Calculations on Co(CO)3(NO) adsorbed on a full inhibitor layer of (dimethylamino)trimethylsilane (bound by SiMe3(NMe2) → SiC5H14N* + ½ H2; 1.9 per nm²) on clean Ru(0001) (A = 1.57 nm² per cell) with rev-vdW-DF2//r²SCAN+rVV10 (remark: not checked against measurements; it binds more strongly between the inhibitors) yield a molecular adsorption energy (negative if bound) of -0.33 eV.
With r²SCAN+rVV10, we obtain for dimethylbis(methylcyclopentadienyl)hafnium adsorbed on a full inhibitor layer of acetic acid (bound by AcOH → C2H3O2* + ½ H2; 7.4 per nm²), less one molecule per cell, on clean W(110) (A = 1.48 nm² per cell) (remark: not checked against measurements; its electronic state is in doubt) a molecular adsorption energy (negative if bound) of -0.46 eV.
Calculations on MoO2Cl2 adsorbed on a full inhibitor layer of acetylacetone (enol) (bound by Hacac + OH* → C5H7O2* + H2O; 2.8 per nm²), less one molecule per cell, on OH-terminated wz-CoO(0001), 5.7 bridge-bonded OH per nm², a model for cobalt's native oxide (A = 1.40 nm² per cell) with optB88-vdW//r²SCAN+rVV10 (remark: not checked against measurements; includes a rearrangement of the surface; this method nearly closes the oxide's gap) yield a molecular adsorption energy (negative if bound) of -3.22 eV.
Calculations on Si(NCO)4 adsorbed on a full inhibitor layer of (dimethylamino)trimethylsilane (bound by SiMe3(NMe2) → SiC5H14N* + ½ H2; 2.0 per nm²) on bare Mo(110) (1.54 nm² cell) with optB88-vdW//r²SCAN+rVV10 (remark: not checked against measurements; it binds more strongly between the inhibitors) yield a molecular adsorption energy (negative if bound) of -0.75 eV.
Calculations on tricarbonyl(trimethylenemethane)ruthenium adsorbed on a full inhibitor layer of octylphosphonic acid (bound by OctPO3H2 → PC8H18O3* + ½ H2; 5.4 per nm²) on clean Cu(111) (A = 1.48 nm² per cell) with rev-vdW-DF2//r²SCAN+rVV10 (remark: not checked against measurements) yield a molecular adsorption energy (negative if bound) of -0.27 eV.
Calculations on bis(cyclopentadienyl)ruthenium adsorbed on β-Si3N4(0001) with 6.0 Si-H and 6.0 NH per nm² (1.50 nm² cell) with optB88-vdW//r²SCAN+rVV10 (remark: not checked against measurements) yield a molecular adsorption energy (negative if bound) of -0.73 eV.
Calculations on tetrakis(dimethylamido)titanium adsorbed on a full inhibitor layer of acetylacetone (enol) (bound by Hacac + OH* → C5H7O2* + H2O; 2.0 per nm²) on amorphous TiO2 with 4.1 OH/nm² (A = 1.46 nm² per cell) with rev-vdW-DF2//r²SCAN+rVV10 (remark: not checked against measurements; one patch of a glass that a learned potential made) yield a molecular adsorption energy (negative if bound) of -0.89 eV.
With optB88-vdW//r²SCAN+rVV10, we obtain for MoO2Cl2 adsorbed on a full inhibitor layer of aniline (bound by aniline → C6H6N* + H*; 4.5 per nm²), less one molecule per cell, on bare C54-phase TiSi2(001) (A = 1.57 nm² per cell) (remark: not checked against measurements; a ligand has nearly transferred in the adsorbed state; includes a rearrangement of the surface; the slab has a lower form) a molecular adsorption energy (negative if bound) of -2.45 eV.
With r²SCAN+rVV10, we obtain for MoCl5 adsorbed on a full inhibitor layer of isopropanol (bound by iPrOH → C3H7O* + ½ H2; 5.0 per nm²), less one molecule per cell, on TiN (100), bare (A = 1.78 nm² per cell) (remark: not checked against measurements) a molecular adsorption energy (negative if bound) of -3.96 eV.
With r²SCAN+rVV10, we obtain for tricarbonyl(trimethylenemethane)ruthenium adsorbed on a full inhibitor layer of (dimethylamino)dimethyl(octyl)silane (bound by SiMe2(nOct)(NMe2) + H* → SiC10H23* + C2H7N; 2.8 per nm²), less one molecule per cell, on amorphous SiO2 with 4.1 OH/nm² (A = 1.45 nm² per cell) (remark: not checked against measurements; one patch of a glass that a learned potential made; the reference layer relaxed to a lower form; the slab has a lower form) a molecular adsorption energy (negative if bound) of -0.71 eV.
With HSE06-D3(BJ)//r²SCAN+rVV10, we obtain for bis(ethylcyclopentadienyl)ruthenium adsorbed on a full inhibitor layer of butanethiol (bound by BuSH + NH2* → C4H9S* + NH3; 3.4 per nm²), less one molecule per cell, on Si(100)-(2×1), with one NH2 and one H on each dimer, and every NH2 on the same side of the row (1.18 nm² cell) (remark: not checked against measurements; crowded by its periodic images) a molecular adsorption energy (negative if bound) of -1.17 eV.
With rev-vdW-DF2//r²SCAN+rVV10, we obtain for HfCl4 adsorbed on a full inhibitor layer of (dimethylamino)trimethylsilane (bound by SiMe3(NMe2) → SiC5H14N* + ½ H2; 2.0 per nm²), less one molecule per cell, on bare Rh(111) (0.99 nm² cell) (remark: not checked against measurements; its electronic state is in doubt; r2SCAN+rVV10's magnetism here may be an artefact) a molecular adsorption energy (negative if bound) of -2.03 eV.
With rev-vdW-DF2//r²SCAN+rVV10, we obtain for HfCl4 adsorbed on a full inhibitor layer of aniline (bound by aniline → C6H6N* + ½ H2; 2.4 per nm²), less one molecule per cell, on bare Ta(110) (1.23 nm² cell) (remark: not checked against measurements) a molecular adsorption energy (negative if bound) of -2.94 eV.
With optB88-vdW//r²SCAN+rVV10, we obtain for tricarbonyl(trimethylenemethane)ruthenium adsorbed on a full inhibitor layer of (dimethylamino)trimethylsilane (bound by SiMe3(NMe2) → SiC4H12N* + CH3*; 0.9 per nm²) on bare amorphous Al2O3 (1.11 nm² cell) (remark: not checked against measurements; one patch of a glass that a learned potential made) a molecular adsorption energy (negative if bound) of -1.10 eV.
Calculations on Hf(NO3)4 adsorbed on a full inhibitor layer of (dimethylamino)trimethylsilane (bound by SiMe3(NMe2) + H* → SiC3H9* + C2H7N; 2.5 per nm²), less one molecule per cell, on amorphous HfO2 with 6.7 OH per nm² (1.19 nm² cell) with r²SCAN+rVV10 (remark: not checked against measurements; one patch of a glass that a learned potential made) yield a molecular adsorption energy (negative if bound) of -2.27 eV.
With r²SCAN+rVV10, we obtain for H2 adsorbed on product state of O-H* + Ru(cymene)(chd) → O-Ru(cymene)(chd·H)* on amorphous Ta2O5 with 4.7 OH per nm² (A = 1.27 nm² per cell) (remark: not checked against measurements; one patch of a glass that a learned potential made; the slab has a lower form) a molecular adsorption energy (negative if bound) of -0.14 eV.
Calculations on MoCl5 adsorbed on a full inhibitor layer of acetic acid (bound by AcOH + OH* → C2H3O2* + H2O; 4.1 per nm²), less one molecule per cell, on amorphous MoO3 with 4.1 × 10¹⁴ OH/cm² (model of Mo native oxide) (A = 1.46 nm² per cell) with HSE06-D3(BJ)//r²SCAN+rVV10 (remark: not checked against measurements; a structure isn't fully relaxed; one patch of a glass that a learned potential made; the reference layer relaxed to a lower form) yield a molecular adsorption energy (negative if bound) of -0.87 eV.
Calculations on H2 adsorbed on hydroxylated monoclinic ZrO2(-111), with 4.5 bridging OH per nm², carrying the product of O-H* + RuCpEt(CO)2 → O-RuEt(CO)2* + CpH (1.33 nm² cell) with optB88-vdW//r²SCAN+rVV10 (remark: not checked against measurements; the reference surface relaxed to a lower form) yield a molecular adsorption energy (negative if bound) of -0.10 eV.
Calculations on H2 adsorbed on AlN(0001), with NH2 on three in four of the top Al atoms and NH3 on the rest, carrying the product of N-H* + Mo(NMe2)4 → N-Mo(NMe2)3* + HNMe2 (1.00 nm² cell) with r²SCAN+rVV10 (remark: not checked against measurements; the polar slab has an unscreened field; the precursor's own reaction is doubtful; the reference surface relaxed to a lower form) yield a molecular adsorption energy (negative if bound) of -0.09 eV.
With r²SCAN+rVV10, we obtain for H2 adsorbed on a full inhibitor layer of pyridine (bound by pyridine → C5H4N* + ½ H2; 5.2 per nm²) on distorted cubic TaN(100), bare (A = 1.54 nm² per cell) (remark: this method missed its lab check on layers' densities and losses; its electronic state is in doubt; the ideal slab's distortion is peculiar to this cell) a molecular adsorption energy (negative if bound) of -0.04 eV.
Calculations on tricarbonyl(trimethylenemethane)ruthenium adsorbed on a full inhibitor layer of trimethoxy(propyl)silane (bound by Si(nPr)(OMe)3 → SiC6H15O3* + ½ H2; 1.4 per nm²) on bare Co(0001) (1.47 nm² cell) with rev-vdW-DF2//r²SCAN+rVV10 (remark: not checked against measurements; it binds more strongly between the inhibitors) yield a molecular adsorption energy (negative if bound) of -0.45 eV.
With optB88-vdW//r²SCAN+rVV10, we obtain for HfCl4 adsorbed on a full inhibitor layer of butanethiol (bound by BuSH + OH* → C4H9S* + H2O; 5.8 per nm²), less one molecule per cell, on hydroxylated hexagonal La2O3(0001) (10.0 OH/nm²) (A = 1.20 nm² per cell) (remark: not checked against measurements; the slab has a lower form; the surface has many forms, and lower ones may exist) a molecular adsorption energy (negative if bound) of -0.75 eV.
Calculations on tetrakis(dimethylamido)hafnium adsorbed on a full inhibitor layer of aniline (bound by aniline → C6H6N* + H*; 3.6 per nm²) on unpassivated (111)-oriented CoSi2 with a terminal Si-Co-Si trilayer (A = 1.10 nm² per cell) with optB88-vdW//r²SCAN+rVV10 (remark: not checked against measurements) yield a molecular adsorption energy (negative if bound) of -1.01 eV.